Calculated properties

Q: What does HSEsol give for niobium on the tantalum site (site 2 of 3) in Ta₃Li₂N₅ in C2/m, monoclinic (8.33% Nb-doped)?
A: The DOS within ~0.4 eV of EF is 0.091 states/eV per atom.

Task: estimate the PBEsol result for Li substituting for Ga (site 2 of 2) in Ag12Ga3Sn in P4/mmm (1 in 6).
Answer: substitution energy -0.56 eV

Q: What does PBEsol give for a (001) surface slab of Sn₄Al (~13 Å thick)?
A: The a-axis length is 6.336 Å, the b lattice parameter is 6.863 Å, the avg. NN distance rNN is 2.858 Å and the geometric thickness (center to center of the outermost atoms) is 11.79 Å.

Q: What does PBEsol give for the GaCo₄Sc₅(110) surface in P4/mmm, tetragonal (8.8 Å slab)?
A: The γ_surf is 1.76 J/m².

Q: What does PBEsol+D3 give for the ZnCa₂NAs(100) surface in P2₁/m, monoclinic (12.7 Å slab)?
A: The electron affinity χ is 1.19 eV.

Q: What does PBEsol give for iridium on the tantalum site in TaLi₇O₆ in R3, rhombohedral (on 1 of 4 sublattice sites)?
A: The total magnetic moment per cell is 2 μ_B and the highest spin magnetic moment among all atomic sites is 0.926 μ_B.

Q: What does r2SCAN give for the InBi₂S₄Cl(010) surface in C2/m, monoclinic (7.8 Å slab)?
A: The electron affinity χ is 3.90 eV.

Task: estimate the vdW-DF-C09 result for a neutral selenium-site vacancy (next to 2 Mg, 3 Na and 1 Zr) in ZrMgNa₂Se₄ in P2/m, monoclinic (supercell size: 32 atoms, reference: pure elements) (remark: doubtful: it includes the strain energy of another functional's geometry).
Answer: ΔEf 3.39 eV

Task: estimate the r2SCAN result for palladium on the copper site in CuNb₄Si in P4/mcc, tetragonal (on 1 of 8 sublattice sites).
Answer: substitution energy -0.27 eV

Task: estimate the MGGAC result for phosphorus on the arsenic site (site 1 of 7) in Al₄In₃As₇ in Cm, monoclinic (on 1 of 21 sublattice sites).
Answer: computed maximum gap around the Fermi energy 1.897 eV and computed HOMO-LUMO gap 1.897 eV

Task: estimate the rMS-RPBEl result for a (11-20) film of HfTe (about 7 Å thick, with Se for the outermost Te).
Answer: electron affinity χ 3.30 eV

Task: estimate the HSE06 result for a neutral Mn vacancy in CaMnNiP2 in I-4m2 (25-atom cell, from the pure elements) (remark: doubtful: it includes the strain energy of another functional's geometry).
Answer: ΔEf -0.74 eV

Q: What does r2SCAN give for the neutral copper interstitial in Zn₇MgSSe₇ in Cm, monoclinic (supercell size: 32 atoms, reference: pure elements) (remark: doubtful: it includes the strain energy of another functional's geometry)?
A: The ΔEf is 3.03 eV.

Q: What does SCAN+rVV10 give for a neutral hafnium-site vacancy (site 2 of 2) in SnHf₂Pb₃O₉ in P3m1, trigonal (30 atoms per supercell) (remark: doubtful: the moment doesn't fit the electron count, so bands are partly filled on this k-mesh)?
A: The total magnetic moment per cell is 2.869 μ_B and the highest spin magnetic moment among all atomic sites is 0.729 μ_B.

Q: What does HSE06 give for PtCo₃Sc₂ in R3̄m, rhombohedral?
A: The DOS within ~0.4 eV of EF is 0.380 states/eV per atom, the spin polarization ratio near the Fermi energy is -35.71 % and the highest spin magnetic moment among all atomic sites is 1.887 μ_B.

Task: estimate the SevenNet-l3i5 (machine-learned potential) result for Al₄GaNAs₄ in Cm, monoclinic.
Answer: VRH shear modulus G 31.35 GPa, Young's modulus (Voigt–Reuss–Hill average) 82.61 GPa and VRH Poisson's ratio 0.318

Q: What does PET-OMat-S (machine-learned potential) give for Pd₄PtNb in Cmmm, orthorhombic?
A: The VRH shear modulus G is 76.14 GPa, the Young's modulus (Voigt–Reuss–Hill average) is 200.2 GPa, the VRH Poisson's ratio is 0.315, the polycrystalline longitudinal sound velocity is 4.724 km/s, the transverse wave speed cT in a polycrystalline solid is 2.458 km/s and the Debye temperature from elastic constants is 327.2 K.

Task: estimate the HISS result for nickel on the platinum site in Ga₈Pt₆Ge in R3̄, rhombohedral (on 1 of 12 sublattice sites).
Answer: DOS within ~0.4 eV of EF 0.181 states/eV per atom

Task: estimate the PBEsol result for the AlFe₃(100) surface in I4/mmm, tetragonal (6.0 Å slab).
Answer: magnetization M 1.62 μ_B/atom

Q: What does rVV10 give for a neutral Sb interstitial in Ge2SbSe3 in P-1 (36-atom cell, from the pure elements)?
A: The ΔEf is 0.86 eV.

Q: What does SOGGA give for molybdenum on the mercury site in HgTe in P3₂21, trigonal (on 1 of 12 sublattice sites) (remark: doubtful)?
A: The total magnetic moment per cell is 2.002 μ_B.

Task: estimate the PBEsol result for Cd5SSeTe3 in Cm (remark: without LO-TO splitting).
Answer: maximum zone-center phonon frequency (no LO-TO splitting) 259 cm⁻¹

Q: What does PBEsol+U give for Li8Mn4Br15Cl in Imm2?
A: The highest spin magnetic moment among all atomic sites is 4.612 μ_B.

Task: estimate the r2SCAN result for Ca3Pd9B2Sn in P-3m1.
Answer: DOS within ~0.4 eV of EF 0.316 states/eV per atom